Calculated properties

| formula | symmetry | method | bulk modulus K [GPa] |
|---|---|---|---|
| LiY$_2$O$_3$ | Cmmm | r²SCAN | 147 |